Relaxed structures from a DFT study of Na on Cd's site at the Te core of the Frank partial of interstitial type in CdTe (F-43m)

They can include metastable forms and reference structures, such as a clean host or a free molecule. Learned potentials proposed many of the starting structures, and made any amorphous part.

The defect in the dipole's cell (Cd311NaTe312, charge -1), relaxed in r2SCAN:
624
Lattice="24.1519 -24.6526 0.0031 23.9229 24.6526 -0.1369 0 0 18.5481" pbc="T T T"
Cd 41.65 2.278 -0.107
Te 33.543 3.32 -0.061
Cd 35.855 5.054 -0.059
Te 19.873 7.145 -0.05
Te 28.048 7.092 -0.078
Cd 22.595 8.017 -0.066
Cd 30.722 8.114 -0.105
Te 22.677 10.867 -0.088
Cd 25.372 11.797 -0.104
Cd 17.406 12.183 -0.066
Te 27.928 -15.627 -0.031
Cd 30.617 -14.773 -0.024
Te 14.683 -12.526 0.007
Te 30.628 -11.953 -0.024
Te 22.633 -11.828 -0.026
Cd 33.398 -11.355 -0.023
Cd 17.245 -11.25 -0.011
Cd 25.302 -10.855 -0.029
Te 33.355 -8.499 -0.022
Te 17.351 -8.404 -0.008
Cd 12.048 -8.177 0.034
Te 25.337 -8.014 -0.026
Cd 36.132 -7.951 -0.01
Cd 19.928 -7.162 -0.019
Cd 28.04 -7.112 -0.024
Cd 6.744 -5.058 0.047
Te 36.079 -5.073 0.03
Te 19.961 -4.302 -0.015
Te 28.101 -4.261 -0.02
Cd 30.841 -3.429 -0.013
Cd 22.634 -3.307 -0.018
Te 6.704 -2.283 0.05
Cd 4.082 -1.401 -0.002
Te 30.858 -0.542 0.015
Te 22.628 -0.449 -0.023
Cd 17.111 0.321 0.022
Cd 33.584 0.356 -0.009
Cd 25.343 0.461 -0.015
Te 17.037 3.339 0.034
Te 25.314 3.314 -0.039
Cd 28.035 4.235 -0.045
Cd 19.756 4.262 -0.023
Te 11.852 8.521 0.024
Cd 14.686 8.76 -0.021
Te 14.627 11.634 -0.032
Te 12.227 -5.361 0.064
Cd 11.819 5.751 0.27
Cd 37.734 1.989 1.075
Cd 40.49 -1.374 2.006
Te 8.084 1.557 1.999
Te 43.107 -2.344 2.102
Cd 13.657 -1.017 2.099
Cd 45.499 2.394 2.122
Cd 24.104 23.226 2.142
Te 40.235 -5.81 2.187
Cd 42.989 -5.15 2.167
Te 15.996 -4.669 2.232
Cd 8.031 -1.242 2.231
Te 40.341 1.411 2.203
Cd 5.38 2.364 2.155
Te 12.875 4.106 2.242
Te 37.396 4.519 2.238
Cd 39.958 5.768 2.15
Te 32.105 7.186 2.213
Cd 26.67 8.021 2.24
Cd 34.559 8.693 2.158
Te 26.731 10.869 2.216
Te 34.683 11.537 2.177
Cd 21.374 11.867 2.233
Cd 29.397 11.898 2.2
Te 21.41 14.702 2.205
Te 29.456 14.747 2.183
Cd 24.103 15.606 2.192
Cd 16.081 16.026 2.223
Cd 32.048 15.955 2.187
Te 24.102 18.435 2.166
Cd 26.76 19.421 2.163
Te 24.205 -23.255 2.257
Te 21.387 -19.442 2.289
Cd 24.016 -18.43 2.282
Te 16.008 -16.068 2.31
Te 31.924 -15.767 2.278
Te 23.961 -15.601 2.289
Cd 18.605 -14.901 2.296
Cd 26.621 -14.643 2.28
Te 34.684 -12.365 2.319
Te 18.651 -12.067 2.303
Cd 13.289 -11.757 2.334
Te 26.632 -11.811 2.291
Cd 21.263 -10.928 2.293
Cd 29.333 -10.938 2.292
Te 37.422 -9.053 2.302
Te 21.308 -8.081 2.296
Te 29.361 -8.102 2.295
Cd 15.938 -7.523 2.28
Cd 32.113 -7.367 2.293
Cd 23.977 -7.084 2.295
Te 8.235 -5.877 2.306
Te 32.139 -4.498 2.305
Te 24.027 -4.234 2.294
Cd 18.554 -3.402 2.308
Cd 26.733 -3.318 2.3
Te 2.808 -2.401 2.31
Te 18.55 -0.515 2.339
Te 26.753 -0.463 2.302
Cd 29.477 0.436 2.33
Cd 21.237 0.475 2.303
Te 21.175 3.337 2.296
Te 29.439 3.301 2.276
Cd 23.909 4.229 2.283
Cd 32.136 4.285 2.252
Cd 15.657 4.59 2.272
Te 5.051 5.189 2.262
Cd 7.7 6.07 2.252
Te 23.966 7.081 2.255
Te 15.843 7.512 2.29
Cd 18.594 8.219 2.27
Te 18.643 11.078 2.253
Cd 13.337 12.733 2.287
Te 13.434 -8.922 2.368
Cd 10.802 -4.595 2.362
Cd 34.921 -3.823 2.364
Te 34.885 -0.883 2.352
Cd 10.539 9.459 2.37
Te 10.873 -1.756 2.459
Cd 37.065 0.03 3.997
Te 39.037 -2.048 4.331
Cd 44.368 -1.415 4.436
Te 44.282 1.393 4.449
Cd 11.785 5.468 4.442
Cd 25.513 -22.252 4.532
Cd 38.908 -4.835 4.504
Te 4.006 1.431 4.466
Cd 8.967 2.366 4.521
Te 41.384 5.078 4.479
Te 35.959 7.916 4.475
Cd 30.723 8.111 4.533
Cd 38.491 9.271 4.495
Te 30.764 10.982 4.52
Cd 25.376 11.802 4.534
Cd 33.3 12.323 4.506
Te 25.429 14.643 4.509
Te 17.368 14.995 4.543
Cd 28.094 15.648 4.501
Cd 20.114 15.702 4.522
Te 20.122 18.52 4.487
Te 28.109 18.484 4.475
Cd 22.808 19.412 4.485
Te 22.837 22.24 4.455
Te 25.303 -19.421 4.592
Cd 20.074 -18.522 4.613
Cd 27.944 -18.453 4.58
Te 20.003 -15.709 4.617
Te 27.923 -15.629 4.594
Cd 30.61 -14.776 4.576
Cd 22.635 -14.658 4.609
Te 14.697 -12.541 4.64
Te 30.627 -11.953 4.606
Te 22.631 -11.825 4.615
Cd 33.388 -11.319 4.633
Cd 17.245 -11.23 4.611
Cd 25.302 -10.855 4.611
Te 9.511 -9.493 4.647
Te 33.353 -8.474 4.619
Te 17.335 -8.383 4.599
Te 25.339 -8.014 4.615
Cd 36.136 -7.947 4.626
Cd 19.927 -7.18 4.617
Cd 28.043 -7.112 4.617
Cd 6.807 -5.076 4.592
Te 19.973 -4.321 4.608
Te 28.101 -4.262 4.621
Cd 14.691 -3.924 4.631
Cd 30.843 -3.433 4.624
Cd 22.643 -3.312 4.61
Te 6.829 -2.251 4.579
Cd 4.145 -1.392 4.586
Te 22.644 -0.455 4.615
Cd 17.1 0.4 4.638
Cd 33.581 0.356 4.632
Cd 25.356 0.46 4.621
Cd 41.631 2.278 4.554
Te 25.319 3.313 4.602
Te 33.543 3.32 4.574
Te 16.976 3.363 4.595
Cd 28.04 4.234 4.594
Cd 19.727 4.25 4.604
Cd 35.85 5.062 4.575
Te 8.977 5.174 4.59
Te 19.867 7.136 4.59
Te 28.048 7.091 4.558
Cd 22.592 8.012 4.575
Te 11.842 8.316 4.631
Cd 14.647 8.739 4.593
Te 22.682 10.864 4.55
Te 14.597 11.607 4.608
Cd 17.378 12.161 4.568
Cd 12.029 -8.109 4.677
Te 36.081 -5.068 4.668
Te 14.587 -1.068 4.691
Te 30.857 -0.545 4.655
Te 12.14 -5.277 4.755
Te 11.71 1.761 4.941
Cd 11.539 -1.101 5.084
Cd 37.713 2 5.668
Te 43.083 -2.345 6.749
Cd 40.467 -1.374 6.652
Cd 45.561 2.383 6.747
Cd 24.136 23.24 6.748
Te 40.225 -5.811 6.823
Cd 42.977 -5.152 6.806
Te 7.68 1.407 6.792
Te 40.3 1.408 6.848
Cd 39.947 5.772 6.791
Cd 34.562 8.677 6.802
Te 34.692 11.519 6.821
Cd 29.396 11.895 6.838
Te 21.41 14.698 6.838
Te 29.449 14.745 6.824
Cd 24.105 15.603 6.826
Cd 32.033 15.967 6.82
Te 24.119 18.434 6.797
Cd 26.78 19.419 6.793
Te 24.279 -23.239 6.877
Te 21.396 -19.453 6.923
Te 29.205 -19.408 6.915
Cd 24.019 -18.433 6.907
Te 31.905 -15.711 6.913
Te 23.969 -15.604 6.922
Cd 18.596 -14.888 6.93
Cd 26.632 -14.65 6.919
Te 34.689 -12.397 6.932
Te 18.638 -12.053 6.935
Te 26.634 -11.816 6.928
Cd 21.257 -10.929 6.935
Cd 29.335 -10.948 6.928
Te 37.418 -9.053 6.939
Te 21.303 -8.081 6.937
Te 29.365 -8.108 6.933
Cd 15.968 -7.596 6.949
Cd 32.114 -7.358 6.941
Cd 23.974 -7.084 6.932
Te 8.168 -5.861 6.945
Te 16.087 -4.746 6.937
Te 32.144 -4.49 6.945
Te 24.02 -4.234 6.935
Cd 18.603 -3.385 6.927
Cd 26.726 -3.319 6.939
Te 2.847 -2.398 6.886
Cd 8.086 -1.405 6.933
Te 18.549 -0.507 6.936
Te 26.75 -0.465 6.945
Cd 21.234 0.474 6.924
Cd 5.067 2.428 6.866
Te 21.162 3.337 6.923
Te 29.44 3.298 6.915
Cd 23.898 4.227 6.915
Cd 32.137 4.281 6.89
Te 37.388 4.516 6.872
Cd 7.712 6.146 6.898
Te 23.967 7.079 6.893
Te 32.103 7.181 6.852
Te 15.816 7.495 6.926
Cd 26.671 8.019 6.876
Cd 18.587 8.213 6.907
Cd 10.538 9.409 6.919
Te 26.729 10.867 6.854
Te 18.636 11.071 6.887
Cd 21.37 11.861 6.866
Cd 13.334 12.736 6.931
Cd 16.077 16.026 6.859
Te 16.003 -16.063 6.954
Cd 13.293 -11.769 6.954
Te 13.438 -8.935 6.974
Cd 34.927 -3.812 7.003
Te 34.905 -0.871 6.988
Cd 29.474 0.433 6.969
Cd 15.906 4.537 6.984
Cd 10.692 -4.523 7.089
Te 12.981 4.722 7.1
Te 10.755 -1.753 7.606
Te 12.008 2.143 7.647
Cd 37.067 0.038 8.666
Te 14.532 -0.906 8.841
Cd 9.201 2.526 8.816
Te 39.031 -2.054 8.983
Cd 38.906 -4.841 9.146
Cd 44.385 -1.416 9.06
Te 44.297 1.394 9.061
Te 41.389 5.077 9.109
Te 35.962 7.912 9.121
Cd 38.485 9.286 9.138
Cd 33.298 12.325 9.138
Te 25.417 14.635 9.149
Cd 28.08 15.634 9.143
Te 20.132 18.531 9.119
Te 28.074 18.467 9.127
Cd 22.819 19.42 9.111
Te 22.859 22.248 9.06
Cd 25.453 -22.237 9.24
Te 25.287 -19.409 9.234
Cd 20.078 -18.519 9.24
Cd 27.927 -18.443 9.236
Te 20.001 -15.705 9.245
Te 27.926 -15.62 9.244
Cd 22.636 -14.663 9.24
Te 22.633 -11.829 9.249
Cd 25.303 -10.856 9.246
Te 25.338 -8.015 9.249
Cd 28.041 -7.114 9.25
Cd 14.662 -3.748 9.17
Te 6.687 -2.3 9.199
Cd 4.033 -1.404 9.243
Te 22.627 -0.453 9.249
Te 3.929 1.419 9.219
Cd 41.647 2.278 9.166
Te 25.312 3.312 9.235
Te 33.544 3.319 9.214
Cd 28.034 4.232 9.229
Cd 35.855 5.054 9.217
Te 9.058 5.272 9.209
Te 19.867 7.136 9.225
Te 28.046 7.089 9.196
Cd 22.59 8.011 9.209
Cd 30.721 8.11 9.171
Te 22.676 10.863 9.187
Te 30.764 10.981 9.156
Te 14.634 11.645 9.243
Cd 25.37 11.795 9.172
Cd 17.412 12.187 9.209
Te 17.383 15.017 9.178
Cd 20.131 15.714 9.157
Cd 30.617 -14.77 9.253
Te 14.682 -12.526 9.284
Te 30.628 -11.951 9.251
Cd 33.398 -11.352 9.255
Cd 17.246 -11.253 9.266
Te 9.511 -9.493 9.269
Te 33.354 -8.497 9.253
Te 17.352 -8.407 9.273
Cd 12.052 -8.158 9.3
Cd 36.132 -7.95 9.265
Cd 19.93 -7.167 9.257
Te 12.223 -5.333 9.329
Cd 6.772 -5.112 9.282
Te 36.079 -5.072 9.304
Te 19.965 -4.308 9.262
Te 28.102 -4.263 9.255
Cd 30.843 -3.43 9.262
Cd 22.637 -3.311 9.256
Te 30.861 -0.543 9.291
Cd 17.049 0.301 9.265
Cd 33.586 0.355 9.266
Cd 25.343 0.459 9.259
Te 17.021 3.323 9.305
Cd 19.744 4.25 9.252
Te 11.856 8.563 9.303
Cd 14.695 8.772 9.258
Cd 11.827 5.803 9.569
Cd 37.734 1.989 10.352
Cd 40.491 -1.374 11.285
Te 8.075 1.553 11.275
Cd 42.988 -5.149 11.442
Te 43.109 -2.343 11.384
Cd 7.998 -1.253 11.434
Cd 13.624 -1.024 11.383
Cd 45.494 2.395 11.397
Cd 39.958 5.768 11.426
Cd 34.559 8.694 11.438
Te 24.097 18.432 11.437
Cd 26.754 19.417 11.448
Cd 24.085 23.228 11.4
Te 24.199 -23.253 11.539
Te 40.235 -5.81 11.461
Te 15.997 -4.67 11.528
Te 40.341 1.41 11.477
Cd 5.372 2.37 11.451
Te 29.439 3.301 11.55
Te 12.87 4.112 11.498
Cd 32.136 4.285 11.527
Te 37.397 4.519 11.514
Te 5.048 5.194 11.532
Cd 7.694 6.083 11.546
Te 23.963 7.079 11.53
Te 32.105 7.187 11.489
Cd 26.668 8.019 11.514
Cd 18.592 8.216 11.545
Te 26.73 10.867 11.491
Te 18.642 11.076 11.528
Te 34.684 11.538 11.465
Cd 21.372 11.865 11.508
Cd 29.396 11.897 11.475
Te 21.407 14.7 11.479
Te 29.455 14.746 11.46
Cd 24.1 15.603 11.468
Cd 16.082 16.027 11.498
Cd 32.046 15.956 11.456
Te 21.385 -19.441 11.562
Cd 24.013 -18.428 11.556
Te 16.01 -16.068 11.585
Te 31.922 -15.757 11.56
Te 23.961 -15.599 11.562
Cd 18.606 -14.901 11.571
Cd 26.621 -14.643 11.561
Te 34.684 -12.36 11.598
Te 18.652 -12.067 11.579
Te 26.632 -11.811 11.567
Cd 13.287 -11.746 11.606
Cd 21.264 -10.928 11.568
Cd 29.333 -10.939 11.568
Te 37.423 -9.052 11.577
Te 13.426 -8.91 11.638
Te 21.308 -8.081 11.573
Te 29.361 -8.102 11.57
Cd 15.936 -7.524 11.56
Cd 32.113 -7.367 11.569
Cd 23.978 -7.085 11.57
Te 8.23 -5.877 11.567
Cd 10.794 -4.593 11.645
Te 32.139 -4.498 11.58
Te 24.027 -4.235 11.57
Cd 34.922 -3.823 11.64
Cd 18.554 -3.399 11.581
Cd 26.733 -3.319 11.575
Te 2.786 -2.405 11.554
Te 34.887 -0.883 11.628
Te 18.526 -0.514 11.574
Te 26.754 -0.464 11.575
Cd 29.477 0.436 11.604
Cd 21.218 0.471 11.562
Te 21.169 3.334 11.569
Cd 23.904 4.226 11.557
Cd 15.655 4.586 11.553
Te 15.84 7.509 11.564
Cd 13.338 12.734 11.564
Te 10.842 -1.757 11.734
Cd 10.537 9.464 11.662
Cd 37.068 0.027 13.274
Te 39.041 -2.049 13.61
Te 6.769 -2.23 13.721
Cd 44.384 -1.417 13.713
Te 44.283 1.392 13.724
Cd 11.769 5.425 13.729
Te 22.854 22.242 13.734
Cd 25.515 -22.243 13.813
Cd 6.768 -5.014 13.823
Cd 38.91 -4.835 13.779
Cd 4.13 -1.382 13.826
Te 3.999 1.447 13.753
Cd 41.632 2.277 13.829
Te 33.543 3.321 13.849
Te 41.385 5.077 13.753
Te 28.049 7.093 13.832
Te 35.962 7.916 13.753
Cd 30.724 8.117 13.807
Cd 38.492 9.275 13.768
Te 22.681 10.863 13.825
Te 30.766 10.988 13.794
Cd 25.375 11.8 13.81
Cd 17.372 12.156 13.842
Cd 33.294 12.346 13.787
Te 25.426 14.641 13.784
Te 17.366 14.991 13.817
Cd 28.09 15.644 13.781
Cd 20.112 15.701 13.796
Te 20.123 18.52 13.761
Te 28.099 18.476 13.752
Cd 22.809 19.414 13.76
Te 25.3 -19.414 13.866
Cd 20.075 -18.523 13.889
Cd 27.946 -18.461 13.861
Te 20.004 -15.709 13.892
Te 27.923 -15.633 13.871
Cd 30.608 -14.774 13.861
Cd 22.636 -14.658 13.884
Te 14.697 -12.537 13.91
Te 30.627 -11.952 13.884
Te 22.632 -11.824 13.89
Cd 33.388 -11.319 13.913
Cd 17.245 -11.227 13.887
Cd 25.302 -10.854 13.887
Te 9.5 -9.469 13.93
Te 33.354 -8.474 13.896
Te 17.334 -8.38 13.878
Te 25.34 -8.013 13.891
Cd 36.136 -7.947 13.901
Cd 19.924 -7.175 13.891
Cd 28.043 -7.112 13.892
Te 36.083 -5.067 13.942
Te 19.968 -4.314 13.885
Te 28.101 -4.261 13.896
Cd 14.668 -3.888 13.915
Cd 30.842 -3.432 13.899
Cd 22.638 -3.31 13.883
Te 22.638 -0.453 13.874
Te 30.857 -0.544 13.929
Cd 17.099 0.384 13.895
Cd 33.581 0.356 13.906
Cd 25.351 0.46 13.889
Cd 8.902 2.328 13.857
Te 25.319 3.314 13.874
Te 16.978 3.358 13.866
Cd 28.039 4.236 13.867
Cd 19.724 4.25 13.88
Te 8.961 5.144 13.867
Cd 35.851 5.062 13.851
Te 19.867 7.136 13.865
Cd 22.591 8.011 13.85
Te 11.834 8.286 13.906
Cd 14.636 8.725 13.871
Te 14.592 11.596 13.882
Cd 12.024 -8.098 13.953
Te 12.131 -5.271 14.034
Te 14.588 -1.035 13.955
Te 11.672 1.746 14.16
Cd 11.475 -1.122 14.377
Cd 37.716 1.998 14.944
Cd 40.479 -1.375 15.928
Te 43.096 -2.345 16.027
Cd 45.564 2.381 16.023
Cd 24.169 23.236 16.029
Te 40.228 -5.812 16.097
Cd 42.981 -5.152 16.081
Te 7.667 1.223 16.057
Te 40.303 1.407 16.123
Cd 5.167 2.416 16.138
Te 37.391 4.514 16.146
Cd 39.949 5.773 16.065
Te 32.104 7.185 16.125
Cd 26.675 8.025 16.15
Cd 34.561 8.685 16.075
Te 26.736 10.874 16.127
Te 34.69 11.527 16.095
Cd 21.367 11.862 16.14
Cd 29.401 11.911 16.111
Te 21.411 14.7 16.112
Te 29.466 14.761 16.097
Cd 24.105 15.609 16.1
Cd 16.077 16.024 16.133
Cd 32.028 16.059 16.091
Te 24.123 18.439 16.072
Cd 26.783 19.441 16.067
Te 24.28 -23.241 16.152
Te 21.396 -19.454 16.198
Te 29.211 -19.418 16.189
Cd 24.018 -18.43 16.184
Te 16.004 -16.062 16.226
Te 31.91 -15.716 16.19
Te 23.969 -15.602 16.198
Cd 18.598 -14.888 16.204
Cd 26.633 -14.652 16.195
Te 34.69 -12.407 16.206
Te 18.64 -12.053 16.209
Cd 13.295 -11.765 16.225
Te 26.634 -11.818 16.203
Cd 21.257 -10.926 16.209
Cd 29.334 -10.946 16.204
Te 37.418 -9.056 16.213
Te 13.436 -8.933 16.246
Te 21.302 -8.078 16.21
Te 29.365 -8.106 16.208
Cd 15.96 -7.58 16.222
Cd 32.113 -7.357 16.216
Cd 23.972 -7.08 16.206
Te 8.145 -5.771 16.215
Te 16.076 -4.731 16.209
Te 32.144 -4.489 16.219
Te 24.017 -4.23 16.208
Cd 18.593 -3.369 16.202
Cd 26.724 -3.317 16.212
Te 2.882 -2.38 16.171
Na 8.259 -1.723 16.187
Te 18.562 -0.494 16.202
Te 26.746 -0.462 16.215
Cd 29.47 0.435 16.242
Cd 21.242 0.476 16.191
Te 21.167 3.341 16.195
Te 29.439 3.3 16.188
Cd 23.901 4.231 16.188
Cd 32.137 4.283 16.164
Cd 7.715 6.141 16.174
Te 23.972 7.083 16.166
Te 15.815 7.484 16.2
Cd 18.581 8.211 16.18
Cd 10.544 9.397 16.193
Te 18.634 11.069 16.161
Cd 13.334 12.732 16.203
Cd 34.928 -3.812 16.277
Te 34.904 -0.871 16.262
Cd 15.897 4.524 16.254
Cd 10.709 -4.457 16.384
Te 12.973 4.661 16.365
Te 11.987 2.065 16.869
Te 11.081 -1.747 16.963
Cd 37.069 0.038 17.938
Cd 9.148 2.475 17.991
Te 14.612 -0.87 18.13
Te 39.032 -2.054 18.252
Cd 44.405 -1.418 18.337
Te 44.3 1.392 18.336
Te 22.881 22.25 18.343
Cd 38.907 -4.842 18.419
Cd 14.629 -3.722 18.425
Te 41.39 5.077 18.383
Te 35.964 7.911 18.39
Cd 38.487 9.286 18.41
Te 30.764 10.986 18.429
Cd 33.291 12.343 18.405
Te 25.417 14.636 18.422
Cd 28.08 15.633 18.411
Cd 20.13 15.713 18.431
Te 20.137 18.531 18.394
Te 28.07 18.461 18.398
Cd 22.824 19.423 18.386
Cd 25.469 -22.236 18.507
Te 25.289 -19.408 18.508
Cd 20.08 -18.52 18.515
Cd 27.934 -18.452 18.507
Te 20.002 -15.706 18.52
Cd 22.636 -14.662 18.515
Te 9.494 -9.475 18.531
Te 3.938 1.425 18.477
Te 9.053 5.219 18.473
Te 17.382 15.013 18.453
